{"formula": "hexagonal Au2AgSn", "sg": "P-6m2, #187", "case": "(11-20) facet, 8.3 Å thick film", "xc": "PBEsol+D3(BJ)", "remark": "doubtful: it includes the strain energy of another functional's geometry", "surface energy [J/m²]": 1.07}